DFT results

| compound | space group | case | method | magnetic moment [μB/atom] |
|---|---|---|---|---|
| Sc2VS4Cl2 | I4/mmm, No. 139 | - | LDA | 0.11 |
| CuCd5O6 | P31m, No. 157 | - | PBE+U | 0.08 |
| H2CoO2 | C2/m, No. 12 | - | LDA+U | 0.00 |
| LaYCr2O6 | R3, No. 146 | under an applied pressure of 2.5 GPa | PBE | 0.00 |